DFT results

Crystal & Space group & Case & Theory & Remark & Result \\
\hline
calcium orthostannate & No. 62 & - & PBEsol & - & harmonic mean of the directional hole effective masses 1.177 m_0 \\
B5AlN4As2 & R3 & - & PBEsol & - & harmonic mean of the directional hole effective masses 0.436 m_0; 50th-percentile optical transition energy 6.342 eV \\
orthorhombic perovskite BTO & - & [001]–[010] shear strain: +3.6% & HSE06 & doubtful & harmonic mean of the directional hole effective masses 1.205 m_0 \\
AuCs2As & No. 63 & - & PBEsol+D3(BJ) & - & harmonic mean of the directional hole effective masses 0.847 m_0 \\
Cu4Cl2IBr & I-4 & - & GFN1-xTB (tight binding) & - & harmonic mean of the directional hole effective masses 1.860 m_0; G_Hill 13.78 GPa; polycrystalline Young's modulus (Hill) 38.14 GPa; second-order elastic constant C11 64.59 GPa; second-order elastic constant C12 48.51 GPa \\
TlRbLi2Te2 & P4mm & - & r2SCAN & doubtful & harmonic mean of the directional hole effective masses 0.513 m_0 \\
In2MgSiN4 & No. 121 & - & PBEsol & - & harmonic mean of the directional hole effective masses 1.015 m_0 \\
Ag2PbC2O6 & No. 147 & same cell size and shape as CaAg2C2O6 & r²SCAN+rVV10 & - & harmonic mean of the directional hole effective masses 4.053 m_0 \\
In3GaAl3P7 & R3m & -1% biaxial strain in the (0001) plane & PBEsol & - & harmonic mean of the directional hole effective masses 0.287 m_0; strain-induced change in total energy 2.350 meV/atom; average in-plane stress (tensile positive) -1.664 GPa \\
sodium selenate & No. 63 & - & LDA & - & harmonic mean of the directional hole effective masses 3.008 m_0 \\
Ga2TeSe2 & No. 1 & +2.4% equibiaxial strain in (001), other strain components zero & PBEsol & - & harmonic mean of the directional hole effective masses 0.286 m_0; strain-induced change in total energy 5.990 meV/atom; average in-plane stress (tensile positive) 1.531 GPa \\
Be2Si2P3Bi & No. 5 & - & LDA & doubtful: the gap is so narrow that the bands may be inverted & harmonic mean of the directional hole effective masses 0.309 m_0 \\
CaNaSb & No. 216 & - & N12 & - & harmonic mean of the directional hole effective masses 1.841 m_0; 50th-percentile optical transition energy 3.420 eV \\
Sn4TeS7 & P3m1 & +3% biaxial strain in the (0001) plane, other dimensions held & rVV10 & doubtful & harmonic mean of the directional hole effective masses 1.171 m_0 \\
C31H19N3 & No. 9 & -1.5% equibiaxial strain in (001), other strain components zero & r²SCAN+D3(BJ) & doubtful: the cell isn't fully relaxed & harmonic mean of the directional hole effective masses 3.806 m_0; average in-plane stress (tensile positive) -0.550 GPa \\
Al3Ga2BAs6 & No. 8 & biaxial ε∥ = +1.2%, (010) plane & PBEsol & - & harmonic mean of the directional hole effective masses 0.147 m_0; strain-induced change in total energy 3.144 meV/atom; average in-plane stress (tensile positive) 1.989 GPa \\
KTaO3 & Pm-3m & +2% biaxial strain in the (110) plane & PBEsol & doubtful & harmonic mean of the directional hole effective masses 1.482 m_0 \\
ordered Cd0.25Mg0.75S0.625Te0.375 & No. 156 & biaxial ε∥ = +0.5%, (0001) plane & PBEsol & - & harmonic mean of the directional hole effective masses 0.332 m_0; strain-induced change in total energy 0.288 meV/atom; average in-plane stress (tensile positive) 0.399 GPa \\
LuY3C3 & No. 9 & - & PBEsol & - & harmonic mean of the directional hole effective masses 0.148 m_0 \\
LuSr2AsO6 & No. 12 & - & HLE16 & doubtful & harmonic mean of the directional hole effective masses 2.049 m_0 \\
TlCu7O4 & C2/m & - & vdW-DF-cx & - & harmonic mean of the directional hole effective masses 0.451 m_0 \\
krypton & No. 225 & at 2 GPa & LDA & doubtful & harmonic mean of the directional hole effective masses 1.055 m_0 \\
BeCaPH & No. 156 & - & r2SCAN & - & harmonic mean of the directional hole effective masses 0.448 m_0; G_Hill 61.57 GPa; polycrystalline Young's modulus (Hill) 144.8 GPa; second-order elastic constant C11 187.2 GPa; second-order elastic constant C12 43.59 GPa \\
dimorphite (As4S3) & Pnma & at 2 GPa & rev-vdW-DF2 & - & harmonic mean of the directional hole effective masses 0.430 m_0 \\
Ca4SbAsBr2 & No. 119 & - & LAK & - & harmonic mean of the directional hole effective masses 0.663 m_0 \\
La2Zr2O7 & Fd-3m & +1% biaxial strain in the (001) plane & HISS & doubtful & harmonic mean of the directional hole effective masses 0.827 m_0 \\
CsRbSn2O3 & R-3m & +1.2% shear strain between [1-100] and [0001] & MS2 & - & harmonic mean of the directional hole effective masses 0.255 m_0 \\
C6H13ClN2 & No. 36 & at 2 GPa & HSE06+D3(BJ) & doubtful & harmonic mean of the directional hole effective masses 5.550 m_0 \\
ordered Hf0.5Ti0.5S1.5Se0.5 & No. 8 & - & r²SCAN+D3(BJ) & - & harmonic mean of the directional hole effective masses 0.256 m_0 \\
C7BrF4N & Pna21 & - & r²SCAN+D3(BJ) & doubtful & harmonic mean of the directional hole effective masses 3.785 m_0 \\
SnY2Te4 & No. 8 & at 1.5 GPa & TASK & - & harmonic mean of the directional hole effective masses 0.637 m_0 \\
C7H4Br2O & No. 11 & +3% equibiaxial strain in (010), other strain components zero & r²SCAN+D3(BJ) & - & harmonic mean of the directional hole effective masses 1.419 m_0; strain-induced change in total energy 2.011 meV/atom; average in-plane stress (tensile positive) 0.752 GPa \\